Computed values

NaMnP [#129] by r²SCAN → bulk modulus B_0 45 GPa
Mg5Rh4Cu [#123] by r²SCAN (remark: metallic, and in good metals electrons carry most of the heat) → ratio of bulk modulus to shear modulus 1.90, P-wave velocity V_P 5.41 km s⁻¹, transverse acoustic velocity 3.01 km s⁻¹, Debye sound velocity v_D 3.35 km s⁻¹, Debye temperature (Θ_D) 406 K, κ_ph,min 1.1 W/m-K
BaMgPt2Al [#119] by r²SCAN → calculated band gap 0.00 eV
Pt5Cu2Ga [#55] by r²SCAN → worst-axis ρ_0λ 15.6 ×10⁻¹⁶ Ω m²
Sc11Zn4In9 [#65] by r²SCAN → nearest-neighbour Sc–Zn distance 2.79 Å, nearest-neighbour Zn–In distance 2.90 Å, nearest-neighbour Sc–In distance 3.03 Å
Sr4LaFe4CrO15 [#8] by r2SCAN+U → volume dependence of the magnetic moment, ∂ln m/∂ln V 0.16, bulk modulus (K) 155 GPa
Sc3Zr3RuTe2 [#189] by r²SCAN → width of the hyperbolic frequency range 0.00 eV, mean interband ε″ (800–2500 nm) 43
La2AuGe3 [#44] by r²SCAN → number of electrons in occupied 5d states per La atom 2.1, band center ε_5d − E_F of occupied La states -2.31 eV, number of electrons in occupied 4f states per La atom 0.2, band center ε_4f − E_F of occupied La states -1.80 eV, number of electrons in occupied 5d states per Au atom 9.5, band center ε_5d − E_F of occupied Au states -5.31 eV